Calculated properties

Crystal, System, Method, Remark, Depth of the valence band maximum below the higher of the two surface vacuum levels [eV], E_vac − E_VBM at the surface with the lower E_vac [eV], Higher-vacuum-level-side electron affinity [eV], Electron affinity E_ea of the termination with the lower vacuum energy [eV], Theoretical E_gap (counting any surface states) [eV]
"slab model of the orthorhombic Pbcn Hf0.5Zr0.5O2 (111) surface (free-standing, 5 cation layers)", "indexed on a 4.9 × 5.7 × 5.2 Å cell, Hf and Zr in alternate planes, with 2 × (O replaced by NH) on each face per 48 Å² cell", r2SCAN+rVV10, not checked against measurements; it may have no barrier to the lower form; sensitive to the arrangement of H; only metastable; the k-mesh can miss a band edge, 5.79, 5.66, 2.03, 1.90, 3.76